First-principles data

When a HfMoNiTi(110) slab (F4̄3m, #216) (6.6 Å film) is calculated with mBEEF, the electronic density of states near the Fermi level (within about 0.2 eV) is 0.937 states/eV per atom. When Mo₂Se₅TeV (Cm, #8) is calculated with HSE06+D3(BJ), the largest single-site spin moment (m_max) is 1.232 μ_B. When a CsLiMgS₂(100) slab (I4̄m2, #119) (8.3 Å film) is calculated with SCAN+rVV10, the theoretical E_gap is 3.53 eV. We ran EAM (force field) on an Au₂PdTi(100) slab (Pmmn, #59) (9.4 Å film) and found that its E_surf is 1.12 J/m^2. We ran DFT-HSE06 on a Bi_{Te} center (site 1 of 2) in Ag₂In₂SeTe₃ (C2, #5) (1 in 12) and found that its theoretical largest energy gap near the Fermi level is 0.593 eV, its theoretical E_LUMO − E_HOMO is 0.593 eV, its total magnetization of the cell is 1 μ_B and its largest single-site spin moment (m_max) is 0.329 μ_B. We ran HSE03 on a CuTa(100) slab (P4/nmm, #129) (11.1 Å film) (remark: doubtful: it includes the strain energy of another functional's geometry) and found that its E_surf is 2.34 J/m^2. We ran DFT-HSE06 on Mo2RuAl5 (P4/mmm) and found that its electronic density of states near the Fermi level (within about 0.4 eV) is 0.470 states/eV per atom. We ran DFT-PBEsol on P substituting for Te (site 1 of 2) in Sc5BiTe4 (C2/m) (1 in 12) and found that its electronic density of states near the Fermi level (within about 0.4 eV) is 0.599 states/eV per atom.